Simulation summary

According to HSE06-D3(BJ)//r2SCAN+rVV10, the reaction SiHCl3(g) → SiCl3* + H* (dissociative adsorption) at two top atoms that face each other across a trough (bare Si and bare Si) on otherwise H-terminated Si(110) (A = 1.25 nm² per surface cell) (remark: r2SCAN+rVV10 missed its lab check on barriers) has an Ea (relative to the adsorbed state) of 0.26 eV, an apparent activation energy (TS relative to the separated reactants) of -0.25 eV, an activation energy for the back reaction of 2.29 eV and an overall activation energy, largest rise from any state to a later one of 0.26 eV.
At the rev-vdW-DF2//r2SCAN+rVV10 level, the etch step (*O)3SiF + FNO(g) → (*O)2SiF2 + *ONO (FNO breaking the Si-O back bond) on amorphous SiO2 surface with 4.1 fluorine atoms per square nanometer (site: Si, initial bonds: F 1.56 Å, O 1.61 Å, O 1.62 Å, O 1.64 Å, bond broken: 1.64 Å, cell area: 1.45 nm²) (remark: r2SCAN+rVV10 missed its lab check on barriers; a lower path may exist; one patch of a glass that a learned potential made; one site of one small amorphous model; the surface is metastable, as it has a lower form) shows a forward barrier from the adsorbed state of 0.64 eV, an E(TS) − E(separated reactants) of 0.33 eV, an energy barrier for the reverse reaction of 1.57 eV and an overall activation energy (maximum energy increase from any state to any subsequent state) of 0.64 eV.
According to HSE06-D3(BJ)//r2SCAN+rVV10 with a ωB97M-V cluster correction, the etch step (*Ge)(*GeH)2Ge(CH3) + HF(g) → (*Ge)(*GeH)GeF(CH3) + *GeH2 (HF breaking the Ge-Ge chain bond) on H-terminated Ge(110) (one H per surface Ge atom) (simulation cell of 1.36 nm²) (remark: r2SCAN+rVV10 missed its lab check on barriers) has a forward barrier from the adsorbed state of 2.35 eV, an E(TS) − E(separated reactants) of 2.19 eV and an energy barrier for the reverse reaction of 1.47 eV.
According to HSE06-D3(BJ)//r2SCAN+rVV10, the ligand transfer F* + HCOOH → HCOO* + HF, which hands HCOO to a top Al atom (originally bonded to 2 O and 2 F) on amorphous Al2O3 surface with an F coverage of 7.2 nm⁻² (surface area of 1.11 nm² per cell) (remark: r2SCAN+rVV10 missed its lab check on barriers; no saddle was found; one patch of a glass that a learned potential made; the barrier may be largely the molecule's release from another site; the ligand ends on another atom; the surface is metastable, as it has a lower form) has an activation energy Ea, referenced to the adsorbed state of 1.05 eV.
At the r2SCAN+rVV10 level, the reaction C3H8(g) → CH(CH3)2* + H* (dissociative adsorption; CH(CH3)2 goes to the Al atom and H to the N atom) at two bonded surface atoms (bare Al and bare N) on clean (11-20)-oriented AlN surface (in-plane supercell area of 1.07 nm²) (remark: this method missed its lab check on barriers) shows a forward barrier from the adsorbed state of 1.46 eV, a ΔE‡ relative to separated reactants of 0.89 eV, a backward energy barrier of 1.51 eV and an overall activation energy (maximum energy increase from any state to any later state) of 1.46 eV.
At the RPBE//r2SCAN+rVV10 level, the etch step (*N)2(*NH)SiCl + HF(g) → (*N)2(*NH)SiF + HCl(g) (HF replacing Cl) on β-Si3N4(0001) with 6.0 NH2 and 6.0 NH per nm² (1.50 nm² cell) (remark: r2SCAN+rVV10 missed its lab check on barriers) shows a forward barrier from the adsorbed state of 1.53 eV.
According to r2SCAN+rVV10, the etch step (*Ge)2(*SiH)Ge• + CF4(g) → (*Ge)2(*SiH)GeF + CF3(g) (the dangling bond taking F from CF4) on Si0.5Ge0.5(100)(2×1) with two H per dimer (one on each atom) (simulation cell of 1.22 nm²) (remark: this method missed its lab check on barriers; one random arrangement of the alloy; semilocal DFT tends to lower or remove radicals' barriers) has a forward barrier from the adsorbed state of 1.53 eV, an E(TS) − E(separated reactants) of 1.34 eV, an E(TS) − E(adsorbed products) of 0.92 eV and an overall Ea (max. rise from any state to a later one, incl. desorption) of 1.53 eV.
According to HSE06-D3(BJ)//r2SCAN+rVV10, the reaction SiH4(g) → SiH3* + H* (dissociative adsorption) at the two atoms of one dimer (bare As and bare As) on clean InAs(001)-(2×4)β2 (topmost dimer, cell area 2.96 nm²) (remark: r2SCAN+rVV10 missed its lab check on barriers) has an Ea (relative to the adsorbed state) of 1.80 eV, an apparent activation energy (TS relative to the separated reactants) of 1.37 eV, an activation energy for the back reaction of 1.34 eV and an overall activation energy, largest rise from any state to a later one of 1.80 eV.
At the r2SCAN+rVV10 level, the reaction N2H4 → NHNH2* + H* (dissociative adsorption) on uncovered Ti(0001) surface (A = 1.19 nm² per surface cell) (remark: this method missed its lab check on barriers; may bind too weakly, as it quenches the slab's magnetism in r2SCAN+rVV10; r2SCAN+rVV10's magnetism here may be an artefact) shows an Ea (relative to the adsorbed state) of 0.19 eV.